Simulation summary

PBEsol gives MgGa2Te4 in I422 a N(E) within ~0.2 eV of E_F of 0.103 states/eV per atom.
TM predicts that tetragonal Al1 La1 O1 in P4/nmm has a N(E) within ~0.2 eV of E_F of 0.550 states/eV per atom.
PBEsol predicts that cubic Au1 Ru1 Sc2 in Fm-3m (on the lattice of Sc2RuPd) has a N(E) within ~0.2 eV of E_F of 0.551 states/eV per atom, an avg. Fermi velocity v_F of 5.858 10⁵ m/s, a shear modulus (VRH average) of 35.19 GPa, a polycrystalline Young's modulus (Hill) of 98.84 GPa, an elastic tensor component C11 of 189.3 GPa and an elastic tensor component C12 of 163.6 GPa.
rVV10 predicts that trigonal P1 Sb1 Zn1 in P3m1 has a N(E) within ~0.2 eV of E_F of 0.373 states/eV per atom and an avg. Fermi velocity v_F of 8.415 10⁵ m/s.
HSE12s predicts that tetragonal Pt3 Re1 Si4 Y2 in P-4m2 has a N(E) within ~0.2 eV of E_F of 0.277 states/eV per atom.
r2SCAN gives monoclinic Co1 Pd2 in C2/m (no spin) a N(E) within ~0.2 eV of E_F of 2.186 states/eV per atom and an E − E(FM start) of 950.3 meV per Co atom.
r2SCAN predicts that tetragonal Mn5 Mo1 Si2 in P-4m2 (remark: doubtful) has a N(E) within ~0.2 eV of E_F of 0.765 states/eV per atom, a spin polarization near E_F of 27.79 % and a maximum spin magnetic moment on a single atom of 2.153 μ_B.
PBEsol predicts that orthorhombic C3 O1 Sn4 in Cmmm has a N(E) within ~0.2 eV of E_F of 0.193 states/eV per atom, a shear modulus (VRH average) of 84.35 GPa, a polycrystalline Young's modulus (Hill) of 211.8 GPa, a Poisson's ratio (Hill) of 0.255, a longitudinal wave speed c_L in a polycrystal of 5.695 km/s and a transverse elastic wave velocity in the polycrystal of 3.264 km/s.
r2SCAN gives hexagonal As1 Fe1 Hf1 in P-62m (on the lattice of NbFeAs) (remark: doubtful: it relaxed to a cell whose proportions differ from the given one's by over 8%) a N(E) within ~0.2 eV of E_F of 1.060 states/eV per atom, a shear modulus (VRH average) of 71.84 GPa, a polycrystalline Young's modulus (Hill) of 192.3 GPa, an elastic tensor component C11 of 255.4 GPa, an elastic tensor component C12 of 127.1 GPa and an elastic tensor component C13 of 200.1 GPa.
LDA predicts that BaEr2CoO5 in Immm (remark: doubtful) has a N(E) within ~0.2 eV of E_F of 2.426 states/eV per atom, a spin polarization near E_F of -89.69 % and a maximum spin magnetic moment on a single atom of 2.697 μ_B.
LDA predicts that monoclinic Bi1 Cd1 P1 in C2 has a N(E) within ~0.2 eV of E_F of 0.060 states/eV per atom.
PBEsol gives tetragonal Cu2 Ga2 La1 in P4/nmm (on the lattice of LaIr2Ga2) a N(E) within ~0.2 eV of E_F of 0.679 states/eV per atom.
r2SCAN+rVV10 gives rhombohedral C3 N1 Ti2 V2 in R-3m a N(E) within ~0.2 eV of E_F of 0.438 states/eV per atom.
vdW-DF-cx predicts that trigonal S2 Te4 Ti3 in P3m1 has a N(E) within ~0.2 eV of E_F of 0.456 states/eV per atom.
LDA predicts that tetragonal Ca1 Mg1 Si2 Zn1 in I-4m2 (on the lattice of CaAgZnSi2) has a N(E) within ~0.2 eV of E_F of 0.318 states/eV per atom.
r2SCAN predicts that tetragonal Mo1 Nb2 V1 in P4/mmm has a N(E) within ~0.2 eV of E_F of 1.181 states/eV per atom, an avg. Fermi velocity v_F of 4.663 10⁵ m/s, a shear modulus (VRH average) of 29.90 GPa, a polycrystalline Young's modulus (Hill) of 85.44 GPa, an elastic tensor component C11 of 310.1 GPa and an elastic tensor component C12 of 141.9 GPa.